Calculated properties

With PBE0, we obtain for GaIn5As6 in C222, orthorhombic a calculated bandgap of 1.00 eV.
With HSE06+BSE, we obtain for double perovskite barium zinc tungstate ((110) in-plane biaxial strain of +3.6%, no out-of-plane cell relaxation) an E_b^exc of the direct-exciton ground state of 0.914 eV and an index of refraction n at a wavelength of 589 nm accounting for electron-hole attraction of 2.289.
Calculations on Cd4Co in I4/m (+2.25% biaxial strain in the (001) plane) with PET-OMat-S (machine-learned potential) yield a lowest zone-centre optic mode frequency (negative when imaginary) of 22.61 cm-1.
Calculations on Cu3ScY2O6 in C2/m, monoclinic with MACE-MPA-0 (machine-learned potential) yield an arithmetic mean of the Voigt and Reuss shear moduli of 38.91 GPa, an E_VRH of 105.2 GPa, a maximum zone-centre vibrational frequency of the computational cell of 627.5 cm-1, an energy relative to the composition-weighted average of ScCuO2 and YCuO2 in their R-3m forms of 16.47 meV per atom, a VRH Poisson's ratio of 0.351 and a polycrystalline longitudinal elastic wave velocity v_l of 6.000 km/s.
Calculations on InSnRbBr2Cl4 in C2, monoclinic with HSE06 yield a maximum zone-centre vibrational frequency of the computational cell of 238.2 cm-1.
With MACE-MPA-0 (machine-learned potential), we obtain for Bi5SbWO12 in P1, triclinic a transverse wave speed c_T in a polycrystalline solid of 1.774 km/s and a Θ_D (elastic) of 235.8 K.
Calculations on HfAl2ZnN4 in I-42m, tetragonal with r2SCAN yield an E_form of -1.30 eV per atom.
Calculations on AlHf2 in P-62m, hexagonal with HSE06 (remark: without LO-TO splitting) yield an ω_max(Γ) of 339 cm-1.